Sr2MgRhZn6 [R-3m] by r2SCAN → electronic density of states at the Fermi level N(E$_F$) 0.51 per eV per atom
MoPt4Cu [C2/m] by r2SCAN → electronic density of states at the Fermi level N(E$_F$) 0.67 per eV per atom
CaAl [No. 139] by r2SCAN → electronic density of states at the Fermi level N(E$_F$) 0.52 per eV per atom
BaBr$_3$ [No. 11] by r2SCAN+rVV10 → electronic density of states at the Fermi level N(E$_F$) 0.11 per eV per atom
LaRh$_5$Ge$_2$ [No. 71] by r2SCAN → electronic density of states at the Fermi level N(E$_F$) 0.62 per eV per atom
FePd$_2$ [No. 139] by r2SCAN → electronic density of states at the Fermi level N(E$_F$) 0.49 per eV per atom
Mg9AgIn2 [P4/mmm] by r2SCAN → electronic density of states at the Fermi level N(E$_F$) 0.39 per eV per atom
CrMn$_3$Ge [No. 8] by r2SCAN → electronic density of states at the Fermi level N(E$_F$) 0.66 per eV per atom